Computed values

MoSiC2 in P63mc, neutral vacancy on the Si sublattice (V(Si)), 32-atom cell / GGA-PBE / average outward displacement of the defect's nearest neighbors 0.235 angstrom / maximum host-atom displacement Δr_max 0.369 angstrom
hexagonal close-packed ruthenium, neutral lattice vacancy (V(Ru)), 36-atom cell / GGA-PBE / average outward displacement of the defect's nearest neighbors -0.002 angstrom / maximum host-atom displacement Δr_max 0.027 angstrom
SnSi3Ge4 in R3m, neutral vacancy on the Ge sublattice (V(Ge)) (site 1 of 4), 32-atom cell / GGA-PBEsol / average outward displacement of the defect's nearest neighbors -0.594 angstrom / maximum host-atom displacement Δr_max 1.918 angstrom
filled skutterudite LaFe4P12, neutral vacancy on the Fe sublattice (V(Fe)), 34-atom cell / GGA-PBE / average outward displacement of the defect's nearest neighbors 0.036 angstrom / maximum host-atom displacement Δr_max 0.043 angstrom
WMoO6 in P4cc, neutral vacancy on the O sublattice (V(O)) (next to 1 W), 32-atom cell / GGA-PBE / average outward displacement of the defect's nearest neighbors 0.651 angstrom / maximum host-atom displacement Δr_max 0.651 angstrom
Hf4TiN5 in I4/mmm, neutral vacancy on the Hf sublattice (V(Hf)) (site 2 of 2), 50-atom cell / GGA-PBEsol / average outward displacement of the defect's nearest neighbors 0.070 angstrom / maximum host-atom displacement Δr_max 0.154 angstrom
Ge3C in R3m, neutral Ge-on-C antisite, 28-atom cell / GGA-PBE / average outward displacement of the defect's nearest neighbors 0.322 angstrom / maximum host-atom displacement Δr_max 0.374 angstrom
rutile germania in P42/mnm, neutral vacancy on the Ge sublattice (V(Ge)), 24-atom cell / GGA-PBE / average outward displacement of the defect's nearest neighbors 0.085 angstrom / maximum host-atom displacement Δr_max 0.107 angstrom